First-principles data

Task: estimate the transition-state theory on HSE06-D3(BJ)//r2SCAN+rVV10 result for (2,4-dimethylpentadienyl)(ethylcyclopentadienyl)ruthenium adsorbed on a full inhibitor layer of bis(dimethylamino)dimethylsilane (bound by SiMe2(NMe2)2 + H* → SiC4H12N* + C2H7N; 0.7 per nm²) on methylated a-SiO₂ slab modeling SiOCH, bearing 2.8 Si-CH₃ groups and 1.4 OH groups per nm² (simulation cell cross-section 1.45 nm²) (remark: not checked against measurements; one patch of a glass that a learned potential made; the slab may have a lower form; with estimated vibrations).
Answer: activation energy of non-dissociative desorption at 250 °C (Arrhenius) 0.71 eV, log10(k_des/s⁻¹) for molecular desorption at 150 °C 10.4, log10(k_des/s⁻¹) for molecular desorption at 250 °C 12.0 and log10(k_des/s⁻¹) for molecular desorption at 350 °C 13.1

Q: What does one-shot HSE06 on r2SCAN+rVV10 orbitals and geometries give for a T-phase (P42/nmc) ZrO₂ (101) film with 5 layers of metal ions and vacuum on both sides (Miller indices based on a 3.6 × 3.6 × 5.2 Å unit cell, relaxed in-plane lattice constants, areas taken before relaxation, unpassivated) (remark: not checked against measurements)?
A: The surface energy (mean of both faces) is 1.00 J m-2, the ΔE_tot w.r.t. the bulk P21/c phase is 380.9 meV per cation and the E_rel of the parent crystal (reference: bulk monoclinic P21/c) is 96.6 meV per cation.

Q: What does LAK on r2SCAN geometries give for an O atom (bonded to 3 In and 1 Ga; 3.65 Å from the defect) at an O vacancy (charge 0; the missing O was bonded to 3 In and 1 Ga; nearest metals In at 1.5 Å, Ga at 1.8 Å, In at 2.6 Å, In at 2.7 Å and Ga at 3.2 Å) in InGaZnO₄ in a low-density amorphous state at 5.53 g/cm³ (remark: such values missed their lab check; a learned potential made the glass; includes a lasting rearrangement of the glass)?
A: The electric quadrupole coupling constant C_Q of the O-17 nucleus is 1.39 MHz.

Task: estimate the DD-PBE0 on HSE06 geometries result for substitutional Cl (Cl(Si)) in Si-I (charge +2, spin 1/2, about C2v symmetry, nucleus: Si with 4 Si at 2.35 to 2.36 Å, 5.68 Å from the atom with the most spin, mean of 2 alike).
Answer: site spin magnetisation (Voronoi-cell integration) 0.005 electrons

Q: What does rev-vdW-DF2 give for the reaction CCHCCHCO* → CHCCHC* + CO* on Ru(0001) (remark: this method missed its lab check)?
A: The activation energy from the adsorbed reactant is 0.94 eV.

Task: estimate the rev-vdW-DF2 result for Ti(CH3NCH2)(N(CH3)2)2Cp adsorbed on N/Ti-terminated TiN(100).
Answer: net QTAIM charge on the adsorbate -0.87 e, change in work function due to adsorption of one adsorbate per 1.34 nm² 0.31 eV and harmonic ν_max of the adsorbate 3122 cm-1

Q: What does PBEsol on HSE06 geometries give for the O self-interstitial (Oᵢ) in B1 MgO (charge +1, spin 1/2, about C2h symmetry, nucleus: O with 6 Mg at 2.10 to 2.13 Å, 2.58 Å from the atom with the most spin, mean of 4 alike)?
A: The Fermi contact hyperfine coupling a_iso of ¹⁷O is -3.59 MHz, the ¹⁷O anisotropic hfi parameter (A∥ − a)/2 is -7.59 MHz, the electric quadrupole interaction constant eQV_zz/h of O-17 is -0.31 MHz and the site spin magnetisation (Voronoi-cell integration) is 0.048 electrons.

Task: estimate the rev-vdW-DF2//r2SCAN+rVV10 result for the reaction SiHCl3(g) → SiHCl2* + Cl* (dissociative adsorption; SiHCl2 goes to the Ge atom and Cl to the Si atom) at the two atoms of one dimer (bare Si and bare Ge) on otherwise H-covered Si(001)-2×1 (2.36 nm² cell) (remark: not checked against measurements).
Answer: pre-reaction adsorption energy, negative when bound -0.39 eV and reaction energy with the separated reactants as the zero of energy, to the product -1.97 eV

Q: What does harmonic transition-state theory on rev-vdW-DF2 give for Al(CH₃CH(CH₂)CH₃)(CH₂CHCH₂)* → Al(CH₂CHCH₂)* + CH₃CH(CH₂)CH₃* on NiAl(110) (mixed Al/Ni termination) (remark: this method missed its lab check on barriers)?
A: The log10 of the forward rate constant in s⁻¹ at 200 °C is 5.9, the log10 of the forward rate constant in s⁻¹ at 300 °C is 7.1, the log10 of the forward rate constant in s⁻¹ at 400 °C is 7.9 and the log10 of the backward rate constant in site⁻¹ s⁻¹ at 300 °C and unit coverages is 11.0.

Q: What does scalar-relativistic ωB97M-V give for an isolated pair of neutral Ge and Nb atoms (lowest electronic state found, head-on collision, by centre-of-mass energy) (remark: not checked against measurements)?
A: The classical turning point at 1000 eV is 0.616 Å and the classical turning point at 3000 eV is 0.4385 Å.

Task: estimate the r2SCAN result for MoSi₂ (C11b), (114)[11̄0] symmetric tilt GB, S on Si site (replacing the least crowded silicon atom, one solute atom for every 0.81 nm²) (remark: not checked against measurements).
Answer: solute segregation energy, referenced to a substitutional site in bulk MoSi₂ (negative values favour segregation) -1.34 eV

Task: estimate the HSE06 result for H_i near the interfaces of the HfO₂/SiO₂/Si(001) stack (1.6 Å into the amorphous SiO2 from interface 1, the upper (001) face of Si against SiO2, bonded to 1 Si at charge +1, bonded to 1 Si at charge -1, Fermi level at the VBM of Si, against H2 molecules) (remark: one site in one model; probably a metastable form; not converged with the cell's size; not checked against measurements).
Answer: formation energy of the defect with charge q = +1 0.86 eV

Q: What does PBEsol give for a rocksalt (RS) AlN supercell with substitutional doping of 8.33 Hf per 100 cations and 8.33 C per 100 anions (zero external stress, random alloy modelled by one Al₄₄Hf₄C₄N₄₄ SQS) (remark: not checked against measurements)?
A: The a is 4.121 Å.

Task: estimate the r2SCAN result for the Hf self-interstitial (Hfᵢ) in baddeleyite-type HfO₂ (M_tot = 1 μ_B at q = +1, M_tot = 0 μ_B at q = 0, metastable state at q = 0) (remark: one vibration describes it poorly; the host also self-traps holes; such values missed their lab check).
Answer: emission linewidth at 0 K for hole capture by the 0 charge state 0.37 eV

Q: What does r2SCAN+rVV10 give for a rocksalt (RS) AlN supercell with substitutional doping of 2.08 Zn per 100 cations and 2.08 O per 100 anions (zero external stress, random alloy modelled by one Al₄₇ZnN₄₇O SQS)?
A: The CN_eff(Al) is 6.0, the mean bond distance of Al to its bonded neighbours is 2.018 Å, the CN_eff(Zn) is 5.9, the mean bond distance of Zn to its bonded neighbours is 2.098 Å, the CN_eff(N) is 6.0 and the mean bond distance of N to its bonded neighbours is 2.018 Å.

Task: estimate the rev-vdW-DF2 result for cyclo[C(CH₃)(NCH₃)N(CH₃)Si]* on Ir(111).
Answer: net QTAIM charge on the adsorbate 0.81 e, change in work function due to adsorption of one adsorbate per 1.03 nm² -1.50 eV and harmonic ν_max of the adsorbate 3013 cm-1